compound  space group  system  theory  remark  result
η-Ti4Ni2O  -  isolated Sn impurity  DFT (r2SCAN)  it replaces Ni  enthalpy of dissolution per solute atom at saturation 0.73 eV; ΔV on adding the solute 9.6 Å³ per solute atom
ordered W0.875Mo0.125  Im-3m  isolated Ni impurity  DFT (r2SCAN)  it replaces Mo  enthalpy of dissolution per solute atom at saturation 1.30 eV; ΔV on adding the solute -3.9 Å³ per solute atom
ordered TiGe1.5Si0.5  C222_1  dilute boron-on-silicon substitution  DFT (r2SCAN)  -  enthalpy of dissolution per solute atom at saturation 2.55 eV; ΔV on adding the solute -5.8 Å³ per solute atom
AlB2  P6/mmm  isolated Si impurity  DFT (r2SCAN)  it replaces Al  enthalpy of dissolution per solute atom at saturation 2.22 eV; ΔV on adding the solute 1.1 Å³ per solute atom; strongest solute–vacancy binding energy among neighboring sites 0.23 eV